DFT results

Q: What does r²SCAN+U and HSE06 give for RbAg₂FeV₂O₈ (P3̄, trigonal)?
A: The highest polar longitudinal frequency is 968 cm-1.

Q: What does r²SCAN+rVV10 and HSE06 give for orthorhombic CuGeO3 (Pmma)?
A: The highest polar longitudinal frequency is 858 cm-1.

Task: estimate the r²SCAN and r²SCAN+rVV10 result for Sn₃S₄ (C2/m, monoclinic).
Answer: highest polar longitudinal frequency 330 cm-1

Task: estimate the r2SCAN result for lead chromate (PbCrO₄) (P2₁/c, monoclinic).
Answer: highest polar longitudinal frequency 986 cm-1

Task: estimate the r2SCAN result for WTeO₆ (R3̄, rhombohedral).
Answer: highest polar longitudinal frequency 922 cm-1

Q: What does PBEsol+U give for SrIrO4 (C2/c)?
A: The highest polar longitudinal frequency is 731 cm-1.

Q: What does r²SCAN and HSE06 give for CsPd₂F₅ (Imma, orthorhombic)?
A: The highest polar longitudinal frequency is 570 cm-1.

Task: estimate the r2SCAN result for PbZr₃O₄F₆ (Fm3̄m, cubic).
Answer: highest polar longitudinal frequency 644 cm-1